DFT results

compound & space group & theory & result \\
\hline
Cs2Pa(BO3)2 & R-3m & r²SCAN & sizes of spin moments (with spin-orbit coupling, Pa) 0.74 μB \\
orthorhombic V$_{2}$NiPt$_{3}$ & Cmmm & r²SCAN & sizes of spin moments (with spin-orbit coupling, V) 1.56 μB; sizes of spin moments (with spin-orbit coupling, Ni) 0.40 μB \\
monoclinic Cs$_{2}$CdNp$_{2}$S$_{6}$ & C2/m & r2SCAN+rVV10 & sizes of spin moments (with spin-orbit coupling, Np) 2.77 μB \\
Sc3Hf3MnSb2 & P-62m & r²SCAN & sizes of spin moments (with spin-orbit coupling, Mn) 2.65 μB; net spin moment (with spin-orbit coupling) 2.35 μB per formula unit \\
monoclinic Ca$_{2}$MnIrO$_{6}$ & P2$_{1}$/m & r2SCAN+U & sizes of spin moments (with spin-orbit coupling, Mn) 3.35 μB; sizes of spin moments (with spin-orbit coupling, Ir) 0.68 μB; net spin moment (with spin-orbit coupling) 2.15 μB per formula unit \\
tetragonal Hf$_{4}$Fe$_{4}$Ge$_{7}$ & I4/mmm & r²SCAN & sizes of spin moments (with spin-orbit coupling, Fe) 2.24 μB \\
orthorhombic Rb$_{2}$FeSnCl$_{6}$ & Immm & r2SCAN+U+rVV10 & sizes of spin moments (with spin-orbit coupling, Fe) 3.57 μB \\
Ta3W2Cr & Cmmm & r²SCAN & sizes of spin moments (with spin-orbit coupling, Cr) 1.50 μB \\
BiGa2Te4 & I4/m & r2SCAN+rVV10 & sizes of spin moments (with spin-orbit coupling, Bi) 0.38 μB \\
Na3BiCr2S6 & C2/m & r²SCAN & sizes of spin moments (with spin-orbit coupling, Cr) 2.83 μB; net spin moment (with spin-orbit coupling) 5.99 μB per formula unit \\
monoclinic Ca$_{2}$BiFeO$_{6}$ & C2/m & r2SCAN+U & sizes of spin moments (with spin-orbit coupling, Fe) 3.95 μB \\
Fe2IrPt & I4/mmm & r²SCAN & sizes of spin moments (with spin-orbit coupling, Fe) 3.28 μB \\
tetragonal UMn$_{4}$P$_{2}$ & P4$_{2}$/mnm & r²SCAN & sizes of spin moments (with spin-orbit coupling, U) 2.35 μB; sizes of spin moments (with spin-orbit coupling, Mn) 3.18 μB \\
orthorhombic Ba$_{2}$MnNpS$_{5}$ & Cmc2$_{1}$ & r2SCAN+rVV10 & sizes of spin moments (with spin-orbit coupling, Mn) 4.02 μB; sizes of spin moments (with spin-orbit coupling, Np) 2.76 μB \\
trigonal Fr$_{2}$AmF$_{6}$ & P-3m1 & r²SCAN & sizes of spin moments (with spin-orbit coupling, Am) 4.31 μB; net spin moment (with spin-orbit coupling) 4.84 μB per formula unit \\
Pt2RhO6 & C2/m & r2SCAN+rVV10 & sizes of spin moments (with spin-orbit coupling, Rh) 0.31 μB \\
monoclinic Na$_{2}$Ba$_{3}$PaS$_{6}$ & C2/m & r2SCAN+rVV10 & sizes of spin moments (with spin-orbit coupling, Pa) 0.86 μB; net spin moment (with spin-orbit coupling) 0.93 μB per formula unit \\
MnCoSn & Pmmn & r²SCAN & sizes of spin moments (with spin-orbit coupling, Mn) 3.68 μB; sizes of spin moments (with spin-orbit coupling, Co) 1.39 μB \\
Te$_{8}$Tl$_{4}$UY$_{3}$ & R$\bar{3}$m & r2SCAN+rVV10 & sizes of spin moments (with spin-orbit coupling, U) 2.59 μB \\
Rb3Sc2PuS6 & C2/m & r2SCAN+rVV10 & sizes of spin moments (with spin-orbit coupling, Pu) 4.51 μB; net spin moment (with spin-orbit coupling) 4.85 μB per formula unit \\
MnIn2SnO6 & R-3 & r2SCAN+U & sizes of spin moments (with spin-orbit coupling, Mn) 4.29 μB \\
orthorhombic MnTi$_{2}$SbO$_{8}$ & Cmmm & r2SCAN+U & sizes of spin moments (with spin-orbit coupling, Mn) 3.36 μB \\
PaCl4 & I41/a & r2SCAN+rVV10 & sizes of spin moments (with spin-orbit coupling, Pa) 0.84 μB; net spin moment (with spin-orbit coupling) 0.92 μB per formula unit \\
Ra3IrO6 & C2/m & r²SCAN & sizes of spin moments (with spin-orbit coupling, Ir) 1.13 μB; sizes of spin moments (with spin-orbit coupling, O) 0.15 μB \\
hexagonal Am$_{3}$TaO$_{6}$Cl$_{3}$ & P6$_{3}$/m & r²SCAN & sizes of spin moments (with spin-orbit coupling, Am) 5.07 μB; net spin moment (with spin-orbit coupling) 16.52 μB per formula unit \\
tetragonal FeRhIr$_{2}$ & P4/mmm & r²SCAN & sizes of spin moments (with spin-orbit coupling, Fe) 2.99 μB; sizes of spin moments (with spin-orbit coupling, Rh) 0.29 μB \\
cubic MgNbNiIr & F-43m & r²SCAN & sizes of spin moments (with spin-orbit coupling, Ni) 0.81 μB \\
Cr2PaSbO8 & I-4m2 & r2SCAN+U & sizes of spin moments (with spin-orbit coupling, Cr) 1.51 μB; net spin moment (with spin-orbit coupling) 3.99 μB per formula unit \\
orthorhombic Mo$_{2}$CoIr$_{5}$ & Amm2 & r²SCAN & sizes of spin moments (with spin-orbit coupling, Co) 1.70 μB \\
orthorhombic BiFePaO$_{6}$ & Cmm2 & r2SCAN+U & sizes of spin moments (with spin-orbit coupling, Fe) 3.98 μB \\
rhombohedral Cu$_{3}$CrTe$_{3}$S & R3m & r²SCAN & sizes of spin moments (with spin-orbit coupling, Cr) 2.22 μB \\
tetragonal Cu$_{2}$CrTe$_{4}$ & P-42m & r2SCAN+rVV10 & sizes of spin moments (with spin-orbit coupling, Cr) 2.30 μB \\